DFT results

| crystal | case | theory | remark | result |
|---|---|---|---|---|
| Σ5 (001) coincidence-site-lattice twist boundary decorated with nickel in body-centred cubic molybdenum | 1.01 solute atoms per nm² | PBEsol | the same calculation in r2SCAN missed its lab check | ΔE<sub>seg</sub> of the lowest-energy segregation site vs. the most stable bulk Mo site (negative = favourable) -1.19 eV |
| Cl diffusion along the coincidence interface of Mo(110) with Ta-terminated WC-type TaN(0001) | matched at 15:14 surface cells, rotated by 0.4°, TaN strained by 1.4% and -0.7% | r2SCAN | this method missed its lab check; an idealized interface | solute segregation energy from the preferred site in bulk molybdenum (negative for binding) -0.66 eV |
| H diffusion along the Mo(110)/β-Si<sub>3</sub>N<sub>4</sub>(0001) coincidence interface | matched at 15:2 surface cells, rotated by 19.5°, Si3N4 strained by 3.6% and 1.5% | RPBE | the same calculation in r2SCAN missed its lab check; an idealized interface | solute segregation energy from the preferred site in bulk molybdenum (negative for binding) -1.03 eV |